Computed values

compound & symmetry & theory & volume-normalized absorption cross section of a small nanosphere in water (400–700 nm) [μm²/μm³] & volume-normalized absorption cross section of a small nanosphere in water (700–1350 nm) [μm²/μm³] \\
\hline
cerium platinum silicide CePtSi2 & Cmcm & r2SCAN meta-GGA & 17 & 6.3 \\
Zr2TaRh & P4/mmm & r2SCAN meta-GGA & 16 & 3.9 \\